First-principles data

compound & symmetry & case & theory & remark & result \\
\hline
Si(100)-(2×1) with two Cl atoms per dimer, one at each end & - & surface Si atom (bonded to 3 Si, and to F of the adsorbate; 3.2 Å below the adsorbate-free surface's top heavy atom) beside reacted NF3 (split into N (on Si) and 3 × F (on Si)), adsorbed at a surface density of 0.85 × 10¹⁴ per cm² & PBEsol ΔSCF on r2SCAN+rVV10 geometries & other products may be lower & Si 2p3/2 binding energy (referenced to the vacuum level of the adsorbate-free surface, calibrated to one measured line) 106.06 eV; Si 2p3/2 relative binding energy (substrate line set to zero) 1.05 eV \\
GaN & - & W$_{i}$, total spin moment of 1 μB in the +5 charge state and 0 μB in the +4 charge state & r2SCAN & an unsure charge correction; one charge would lose its carrier to a band; this method missed its lab check & (4+/5+) charge transition level above the VBM -0.13 eV; (4+/5+) charge transition level below the CBM 2.50 eV \\
m-ZrO$_2$ & - & Na$_{Zr}$ & HSE06 & - & nearest-neighbour Na–O distance, charge state +1 2.06 angstrom; magnitude of the Na displacement from its lattice site for defect charge +1 0.66 angstrom; nearest-neighbour Na–O distance, charge state 0 2.16 angstrom; magnitude of the Na displacement from its lattice site for defect charge 0 0.28 angstrom; nearest-neighbour Na–O distance, charge state -1 2.21 angstrom; magnitude of the Na displacement from its lattice site for defect charge -1 0.22 angstrom \\
low-density a-InGaZnO$_4$ (ρ = 4.75 g/cm³) & - & O atom (bonded to 1 Ga and 2 Zn; 3.21 Å from the defect) at interstitial H (charge +1; as a hydroxyl; nearest metals Zn at 2.3 Å, Zn at 2.4 Å, In at 2.6 Å, Zn at 2.7 Å and Ga at 2.9 Å) & r2SCAN & not checked against measurements; a learned potential made the glass; without the cell's charged background, about 0.2 eV higher per unit of positive charge; with the core hole its sign may differ & initial-state ΔBE(O 1s) vs. the O mean in the defect-free film 0.03 eV; change in the atom's initial-state O 1s binding energy on introducing the defect 0.25 eV \\
anatase TiO2 with 1 Mg for Ti and 2 Sb for Ti in 8 formula units & - & lowest arrangement found, stress-free, space group P2 & r2SCAN+rVV10 & not checked against measurements & fractional contribution of oxygen to the valence band edge 0.98; fractional contribution of titanium to the conduction band edge 0.98 \\
amorphous SiO2 with 4.1 OH per nm² & - & band of the O-H stretch of weakly hydrogen-bonded OH bonded to Si (one mode per cell) at the reacting site after the step O-H* + SiH2I2 → O-SiH2I* + HI, 1.5 nm² cell & rev-vdW-DF2 & not checked against measurements; one small patch, and a learned potential made the glass; the product may have lower forms & IR intensity per cell with the field normal to the surface 10 km/mol \\
reaction RhO(MeCp)* → RhO* + (MeCp)* on Rh(211) & - & - & RPBE//rev-vdW-DF2 & this method puts whole depositions too far uphill & reaction energy relative to isolated adsorbed species, without coadsorbate interactions -0.61 eV \\
Mo & Im$\bar{3}$m & exchange of a solute Ge atom with a neighboring Mo vacancy, d = 2.73 Å, Δ(x, y, z) = (0.5, 0.5, 0.5) in fractional coordinates & PBEsol + a wind-force scattering model & the same calculation in r2SCAN missed its lab check; its sign is often wrong in transition metals & wind effective charge–resistivity product K for current along the hop direction (negative if the atom is pushed with the electrons) 60 micro-ohm cm \\
the gas-phase dissociative electron attachment e⁻ + BFBr → BBr + F⁻ & - & - & PBE0-D3(BJ)//ωB97X-D3(BJ) & not checked against measurements & reaction threshold energy from thermochemistry at 0 K 2.44 eV \\
SiC & P6$_3$mc & hydrogen interstitial (H_i) at a (0001) double Shockley SF (DSSF) with (6,2) stacking, 4H polytype, Zhdanov symbol read towards the Si-terminated face, charge state q = +1 & r2SCAN (VASP) & a relaxation didn't converge & Bader charge of H at the lowest-energy site in or adjacent to the fault 0.0 e; minimum H–C separation for the most stable site at or adjacent to the fault 1.114 angstrom; Bader charge of H far from the fault 0.0 e; d$_{min}$(H–C) far from the fault 1.114 angstrom \\
gas-phase DEA channel ZrCl$_3$(OAc) + e⁻ → ZrCl$_3$⁻ + OAc & - & - & r2SCAN-D4//ωB97X-D3(BJ) & not checked against measurements; a ground state's spin is unsure & reaction threshold energy from thermochemistry at 0 K 3.73 eV \\
formation of HfI$_3$ and CH$_3$I from HfI$_4$ and CH$_3$ via gas-phase abstraction & - & - & transition-state theory with Eckart tunneling on r2SCAN-D4//ωB97X-D3(BJ) & not checked against measurements; in ωB97M-V at 300 °C it's limited by the products' separation, so only an upper bound; part of the path wasn't followed, so the barrier may be higher; strong spin-orbit coupling is left out & log10(k$_∞$/cm³ molecule⁻¹ s⁻¹) at 100 °C -25.9; log10(k$_∞$/cm³ molecule⁻¹ s⁻¹) at 200 °C -22.1; log10(k$_∞$/cm³ molecule⁻¹ s⁻¹) at 300 °C -19.6; log10(k$_∞$/cm³ molecule⁻¹ s⁻¹) at 400 °C -17.8 \\
gaseous GeOI2⁺ & - & doublet, cation of: diiodooxogermanium & ωB97X-D3(BJ) & - & interatomic distance d(Ge-O) 1.743 angstrom; r(Ge-I) (center to ligand) 2.375 angstrom; ∠I–Ge–I 131 deg; I–Ge–O valence angle 115 deg \\
Cl⁺ fragment ion production via e⁻ + SiFCl$_2$ → SiFCl + Cl⁺ + 2e⁻ in the gas phase & - & - & r2SCAN-D4//ωB97X-D3(BJ) & not checked against measurements & reaction threshold energy from thermochemistry at 0 K 16.11 eV \\
amorphous In-Ga-Zn oxide (In:Ga:Zn = 1:3:6) & - & Zn atom (bonded to 3 O; to 4 O without the defect; 2.35 Å from the defect) at an O vacancy holding one H (charge +1; as H on metal; the missing O was bonded to 1 Ga and 2 Zn; nearest metals Ga at 1.8 Å, Zn at 1.9 Å, Zn at 2.3 Å, Zn at 2.6 Å and Ga at 3.3 Å) & r2SCAN & not checked against measurements; a learned potential made the glass; without the cell's charged background, about 0.2 eV higher per unit of positive charge; with the core hole its sign may differ & initial-state ΔBE(Zn 1s) vs. the Zn mean in the defect-free film 1.08 eV; change in the atom's initial-state Zn 1s binding energy on introducing the defect 1.17 eV \\
amorphous form of Ga$_2$O$_3$ & - & O atom (bonded to 3 Ga; 2.58 Å from the defect) at an O vacancy holding one H (charge -1; as H on metal; the missing O was bonded to 4 Ga; nearest metals Ga at 1.9 Å, Ga at 2.1 Å, Ga at 2.2 Å, Ga at 2.3 Å and Ga at 3.2 Å) & HSE06 on r2SCAN geometries & such values missed their lab check; a learned potential made the glass; metals trap two of the electrons, and in HSE06 such forms are almost never as stable as charge +1 & C_Q (e²qQ/h) of ¹⁷O 5.33 MHz \\
TiSi$_2$ & Fddd & O$_{i}$, H$_2$O/H$_2$ atmosphere at 1 bar per gas, in the absence of compound formation & RPBE on rescaled r2SCAN geometries & not checked against measurements & common logarithm of the equilibrium O-to-host atom ratio in solid solution at 100 °C -24.6; common logarithm of the equilibrium O-to-host atom ratio in solid solution at 400 °C -14.5; common logarithm of the equilibrium O-to-host atom ratio in solid solution at 800 °C -9.7 \\
wet chemical oxidation of the Ge-Si bond in SiGe (cluster model GeH(GeH$_3$)$_2$-SiH$_3$) by aqueous H$_2$O$_2$ & - & multistep oxidation in 1 M etchant with 3 extra explicit solvent waters & PBE0-D3(BJ)/SMD//B3LYP-D4 & this method missed its lab check; the change with temperature is unreliable; ωB97M-V's barriers for Ge and SiGe are far above those from measured etch rates & log10 of the pseudo-first-order Eyring rate constant per bond in s⁻¹ at 80 °C and 1 mol/L etchant -5.8 \\
wurtzite Ga0.75Sc0.25N with Gd on 16.7% of the cation sites & - & stress-free, one quasi-random Ga28Sc12Gd8N48 cell & r2SCAN+rVV10 & not checked against measurements & thickness-mode electromechanical coupling coefficient kt² 14.2 % \\
CoSi$_2$ & Fm$\bar{3}$m & V_CoV_Si & r2SCAN & not checked against measurements & binding energy for Si vacancy and Co vacancy (> 0 is attractive) 0.18 eV \\
CF$_2$C(O)CCO* dissociation to CFC(O)CCO* + F* at the (111) surface of copper & - & - & optB88-vdW//rev-vdW-DF2 & not checked against measurements & reaction energy relative to isolated adsorbed species, without coadsorbate interactions -0.17 eV \\
decomposition of adsorbed CH$_3$CH to adsorbed CH$_3$ and adsorbed CH on the Pt(111) surface & - & - & RPBE//rev-vdW-DF2 & - & activation barrier relative to the adsorbed reactant 1.26 eV \\
rutile TiO$_2$ codoped with 2 Ga_Ti and 2 Cl_O per 8 f.u. & - & lowest-energy configuration found, relaxed to zero stress, space group Cm, parent rutile axes with a ≤ b & PBEsol & not checked against measurements & unit cell parameter a 4.894 angstrom; lattice parameter b 4.894 angstrom; lattice parameter c 2.964 angstrom; formula unit volume V$_{fu}$ 35.07 Å^3; max. cell-angle deviation from 90° 8.9 deg \\
wurtzite Al$_{0.67}$Sc$_{0.33}$N alloyed with La at 8.33% of the cation sites & - & (0001) film, -1% biaxial strain, one Al$_{28}$Sc$_{16}$La$_4$N$_{48}$ SQS & LDA & the same calculation in r2SCAN+rVV10 missed its lab check & ε$_{xx}$^∞ (x ⊥ c) 5.96; optical dielectric constant along the c-axis 6.10 \\
fcc Ir(100) with a flat, clean surface & - & 118 Å² surface cell & r2SCAN & - & first interlayer spacing relaxation (negative if contracted) -6.1 % \\
Si$_2$CN$_4$ & Aea2 & F$_{i}$ & HSE06 & a lower state may be missing; the guest may have taken a host atom's site; the host's gap may be too narrow; this method missed its lab check & acceptor ionization energy (-/0) 1.51 eV; (-/0) charge transition level below the CBM 4.30 eV \\
Ru & P6$_3$/mmc & isolated 0.95 nm thick (11$\bar{2}$0) slab, 7-layer slab & r2SCAN & magnetic here, unlike the bulk, perhaps spuriously & separation of atomic planes 1 and 2 from the top after relaxation 1.260 angstrom; separation of atomic planes 2 and 3 from the top after relaxation 1.340 angstrom; separation of atomic planes 3 and 4 from the top after relaxation 1.369 angstrom \\
vacancy of N in free-standing monolayer h-BN & - & - & r2SCAN+rVV10 & - & thermodynamically stable charge state with the Fermi level at mid-gap 0.00 e \\
DyAlO$_3$ ilmenite & - & relaxed to zero stress, R$\bar{3}$ symmetry & r2SCAN+rVV10 & not checked against measurements; the ilmenite-type cell's phonons weren't tested & average Dy–ligand bond length 2.245 angstrom; effective CN of Dy atoms 5.5; average Al–ligand bond length 1.938 angstrom; effective CN of Al atoms 5.9 \\
bimolecular oxidative-addition reaction between Ir(CH$_2$CHCH$_2$)(CO)$_2$(g) and NH$_3$(g) producing IrH(CH$_2$CHCH$_2$)(NH$_2$)(CO)$_2$(g) & - & - & ωB97X-D3(BJ) & - & singlet TS entropy relative to isolated reactants (T = 298 K, p = 1 bar) -148.8 J/(mol K); ΔE$_{ZPE}$ (singlet TS minus separated reactants) -2.1 kJ/mol \\
the gas-phase dissociative ionization e⁻ + GeF3Cl → GeF3 + Cl⁺ + 2 e⁻ & - & - & ωB97M-V//ωB97X-D3(BJ) & not checked against measurements & reaction threshold energy from thermochemistry at 0 K 16.94 eV \\
bare TiN(100) slab & - & reaction [C2H3O2]* + Ru(EtCp)(dmpd) → dmpd* + [C2H3O2]Ru(EtCp)* (Ru(EtCp)(dmpd) = (2,4-dimethylpentadienyl)(ethylcyclopentadienyl)ruthenium) at a full inhibitor layer of acetic acid (bound by AcOH → C2H3O2* + ½ H2; 5.6 per nm²), less one molecule per cell,, at a gas pressure of 10 Pa, in a 1.78 nm² simulation cell & transition-state theory on optB88-vdW//r2SCAN+rVV10 & not checked against measurements; from a constrained structure, not a true saddle; the final products' energy is unknown; with estimated vibrations & log10 of the net rate per site in s⁻¹ at 150 °C, for this reaction in the absence of competing ones -39.6; log10 of the net rate per site in s⁻¹ at 250 °C, for this reaction in the absence of competing ones -31.3; log10 of the net rate per site in s⁻¹ at 350 °C, for this reaction in the absence of competing ones -26.5 \\